crystal	system	theory	remark	net growth per cycle of ruthenium at a deposition temperature of 100 °C [atoms/nm²]	net growth per cycle of ruthenium at a deposition temperature of 200 °C [atoms/nm²]	net growth per cycle of ruthenium at a deposition temperature of 300 °C [atoms/nm²]	net growth per cycle of ruthenium at a deposition temperature of 400 °C [atoms/nm²]
thermal ALD of Ru on Ru(10-11) from Ru(chd)(CO)3, then H2	doses: 10 Pa for 2 s then 100 Pa for 10 s, with 5 s purges, chd: 1,3-cyclohexadiene	a mean-field microkinetic model on r2SCAN+rVV10//rev-vdW-DF2 (worse than guessing on published processes)	this model missed its lab check; the precursor already loosens a ligand as it lands; the model has no sink for the precursor's carbon, so any that stays limits growth; unlimited, CVD-like growth from an endless supply of gas, with solid C favoured	0.32	300	23000	120000